α-quartz SiO2, germanium incorporated on the silicon sublattice neighboring zirconium incorporated on the silicon sublattice, charge -1, spin 1/2, about C1 symmetry, nucleus: O with 2 Si at 1.61 to 1.62 Å, 3.2 Å from the atom with the most spin | r2SCAN on HSE06 geometries (remark: a lower, rearranged state exists; in a test radical the isotropic part was over 25% off the all-electron value) | isotropic ¹⁷O HFCC -10.7 MHz | ¹⁷O anisotropic HFCC A_aniso (A∥ = A_iso + 2A_aniso) -1.25 MHz